According to PBE+U, Li3Co4BiO8 (C2/m) has a unit-cell edge length a of 10.39 Å, a cell length b of 6.194 Å, a unit cell dimension c of 6.212 Å and a conventional unit cell angle β of 125.4 deg.
At the PBE level, NaCrSe2 (R-3m) shows a heat of formation of -0.82 eV/atom.
According to PBE+U, Li3Cr2MnO6 (P-1) has a unit-cell edge length a of 2.980 Å, a cell length b of 6.000 Å and a unit cell dimension c of 6.605 Å.
According to PBEsol, an atomically thin sheet of Re2Se3S (biaxial in-plane strain ε = -1.5%) (remark: doubtful) has an electron affinity (EA) of 3.86 eV.
According to SCAN, RuCuAl4 (P4/mmm) ((110) plane strained biaxially by -1.5%) has a mean density of states in a window of roughly ±0.2 eV centred on EF of 0.322 states/eV per atom.
At the LDA level, TaMoS3Se (P3m1) (-0.5% biaxial strain in the (0001) plane) shows a mean density of states in a window of roughly ±0.2 eV centred on EF of 0.417 states/eV per atom.
At the r2SCAN level, S (sulfur) (Cmmm) shows a mean density of states in a window of roughly ±0.2 eV centred on EF of 0.431 states/eV per atom and a mean Fermi speed of 15.34 10⁵ m/s.
At the HSE06@PBE level, Ga2AlP2Sb (Cm) shows a calculated direct band gap of 1.520 eV.